{"formula": "SrSb2", "sg": "P21/m", "case": "conduction electrons", "xc": "r²SCAN + spin-orbit coupling", "remark": "The undoped crystal's own electrons and holes change the coefficient by 10 μV/K or more up to 10¹⁹ per cm³ at 300 K, up to 10²⁰ at 600 K and up to 10²⁰ at 900 K, and the second set's often at heavier doping and lower temperature too. Those values hang on the gap, and on giving electrons and holes the same relaxation time. r2SCAN usually makes a gap too narrow. HSE06 gives these bands a gap of 0.07 eV", "S (300 K, doping 1e+18 cm⁻³) [μV K⁻¹]": -29, "S (300 K, doping 1e+19 cm⁻³) [μV K⁻¹]": -173, "S (300 K, doping 1e+20 cm⁻³) [μV K⁻¹]": -171, "S (300 K, doping 1e+21 cm⁻³) [μV K⁻¹]": -60}
{"formula": "Ga3AsTe2Se", "sg": "Cm", "case": "conduction electrons", "xc": "HSE06 + spin-orbit coupling", "S (300 K, doping 1e+18 cm⁻³) [μV K⁻¹]": -305, "S (300 K, doping 1e+19 cm⁻³) [μV K⁻¹]": -174, "S (300 K, doping 1e+20 cm⁻³) [μV K⁻¹]": -81, "S (300 K, doping 1e+21 cm⁻³) [μV K⁻¹]": -25}
{"formula": "CsAg(NO3)2", "sg": "C2/m", "case": "holes in the valence band", "xc": "HSE06 + spin-orbit coupling", "remark": "The holes are so heavy that they may hop rather than move in bands, which the calculation assumes", "S (300 K, doping 1e+18 cm⁻³) [μV K⁻¹]": 798, "S (300 K, doping 1e+19 cm⁻³) [μV K⁻¹]": 600, "S (300 K, doping 1e+20 cm⁻³) [μV K⁻¹]": 401, "S (300 K, doping 1e+21 cm⁻³) [μV K⁻¹]": 199}
{"formula": "YAgSe2", "sg": "P-421m", "case": "holes in the valence band", "xc": "HSE06 + spin-orbit coupling", "S (300 K, doping 1e+18 cm⁻³) [μV K⁻¹]": 411, "S (300 K, doping 1e+19 cm⁻³) [μV K⁻¹]": 220, "S (300 K, doping 1e+20 cm⁻³) [μV K⁻¹]": 72, "S (300 K, doping 1e+21 cm⁻³) [μV K⁻¹]": 44}
{"formula": "Ag2Ga2TeSe3", "sg": "C2", "case": "conduction electrons", "xc": "r²SCAN + spin-orbit coupling", "S (300 K, doping 1e+18 cm⁻³) [μV K⁻¹]": -203, "S (300 K, doping 1e+19 cm⁻³) [μV K⁻¹]": -68}
{"formula": "C3H11AlOSi", "sg": "C2/c", "case": "holes in the valence band", "xc": "HSE06 + spin-orbit coupling", "remark": "The holes are so heavy that they may hop rather than move in bands, which the calculation assumes", "S (300 K, doping 1e+18 cm⁻³) [μV K⁻¹]": 721, "S (300 K, doping 1e+19 cm⁻³) [μV K⁻¹]": 523, "S (300 K, doping 1e+20 cm⁻³) [μV K⁻¹]": 323, "S (300 K, doping 1e+21 cm⁻³) [μV K⁻¹]": 114}
{"formula": "Li2TiF6", "sg": "P42/mnm", "case": "electrons", "xc": "r²SCAN + spin-orbit coupling", "remark": "The electrons are so heavy that they may hop rather than move in bands, which the calculation assumes", "S (300 K, doping 1e+18 cm⁻³) [μV K⁻¹]": -870, "S (300 K, doping 1e+19 cm⁻³) [μV K⁻¹]": -671, "S (300 K, doping 1e+20 cm⁻³) [μV K⁻¹]": -473, "S (300 K, doping 1e+21 cm⁻³) [μV K⁻¹]": -275}
{"formula": "MgZn3S4", "sg": "I-42m", "case": "conduction electrons", "xc": "HSE06 + spin-orbit coupling", "S (300 K, doping 1e+18 cm⁻³) [μV K⁻¹]": -300, "S (300 K, doping 1e+19 cm⁻³) [μV K⁻¹]": -125, "S (300 K, doping 1e+20 cm⁻³) [μV K⁻¹]": -33}
{"formula": "double perovskite Ba2SmSbO6", "case": "conduction electrons", "xc": "r²SCAN + spin-orbit coupling", "S (300 K, doping 1e+18 cm⁻³) [μV K⁻¹]": -380, "S (300 K, doping 1e+19 cm⁻³) [μV K⁻¹]": -194, "S (300 K, doping 1e+20 cm⁻³) [μV K⁻¹]": -97, "S (300 K, doping 1e+21 cm⁻³) [μV K⁻¹]": -43}
{"formula": "monoclinic SiAs", "case": "conduction electrons", "xc": "r²SCAN + spin-orbit coupling", "remark": "The undoped crystal's own electrons and holes change the coefficient by 10 μV/K or more up to 10¹⁸ per cm³ at 900 K, and the second set's often at heavier doping and lower temperature too. Those values hang on the gap, and on giving electrons and holes the same relaxation time. r2SCAN usually makes a gap too narrow. HSE06 gives these bands a gap of 1.51 eV", "S (300 K, doping 1e+18 cm⁻³) [μV K⁻¹]": -477, "S (300 K, doping 1e+19 cm⁻³) [μV K⁻¹]": -284, "S (300 K, doping 1e+20 cm⁻³) [μV K⁻¹]": -136, "S (300 K, doping 1e+21 cm⁻³) [μV K⁻¹]": -64}
{"formula": "K3Cu3P2", "sg": "R-3m", "case": "conduction electrons", "xc": "r²SCAN + spin-orbit coupling", "S (300 K, doping 1e+18 cm⁻³) [μV K⁻¹]": -516, "S (300 K, doping 1e+19 cm⁻³) [μV K⁻¹]": -320, "S (300 K, doping 1e+20 cm⁻³) [μV K⁻¹]": -144, "S (300 K, doping 1e+21 cm⁻³) [μV K⁻¹]": -48}
{"formula": "CaAgAlF6", "sg": "P-31c", "case": "holes", "xc": "r²SCAN + spin-orbit coupling", "remark": "The holes are so heavy that they may hop rather than move in bands, which the calculation assumes", "S (300 K, doping 1e+18 cm⁻³) [μV K⁻¹]": 813, "S (300 K, doping 1e+19 cm⁻³) [μV K⁻¹]": 615, "S (300 K, doping 1e+20 cm⁻³) [μV K⁻¹]": 416, "S (300 K, doping 1e+21 cm⁻³) [μV K⁻¹]": 217}
{"formula": "TlDyS2", "sg": "R-3m", "case": "holes", "xc": "r²SCAN + spin-orbit coupling", "S (300 K, doping 1e+18 cm⁻³) [μV K⁻¹]": 374, "S (300 K, doping 1e+19 cm⁻³) [μV K⁻¹]": 187, "S (300 K, doping 1e+20 cm⁻³) [μV K⁻¹]": 57}
{"formula": "Dy2NiAs2", "sg": "P63/mmc", "case": "holes in the valence band", "xc": "HSE", "S (300 K, doping 1e+18 cm⁻³) [μV K⁻¹]": -10, "S (300 K, doping 1e+19 cm⁻³) [μV K⁻¹]": -10, "S (300 K, doping 1e+20 cm⁻³) [μV K⁻¹]": -9, "S (300 K, doping 1e+21 cm⁻³) [μV K⁻¹]": 1}
{"formula": "K2Pb(SO4)2", "sg": "R-3m", "case": "holes in the valence band", "xc": "HSE06 + spin-orbit coupling", "S (300 K, doping 1e+18 cm⁻³) [μV K⁻¹]": 718, "S (300 K, doping 1e+19 cm⁻³) [μV K⁻¹]": 520, "S (300 K, doping 1e+20 cm⁻³) [μV K⁻¹]": 322, "S (300 K, doping 1e+21 cm⁻³) [μV K⁻¹]": 128}
{"formula": "orthorhombic antiperovskite Ba3SiO", "case": "conduction electrons", "xc": "r²SCAN + spin-orbit coupling", "remark": "The undoped crystal's own electrons and holes change the coefficient by 10 μV/K or more up to 10¹⁹ per cm³ at 600 K and up to 10¹⁹ at 900 K, and the second set's often at heavier doping and lower temperature too. Those values hang on the gap, and on giving electrons and holes the same relaxation time. r2SCAN usually makes a gap too narrow. HSE06 gives these bands a gap of 0.60 eV", "S (300 K, doping 1e+18 cm⁻³) [μV K⁻¹]": -409, "S (300 K, doping 1e+19 cm⁻³) [μV K⁻¹]": -220, "S (300 K, doping 1e+20 cm⁻³) [μV K⁻¹]": -86, "S (300 K, doping 1e+21 cm⁻³) [μV K⁻¹]": -39}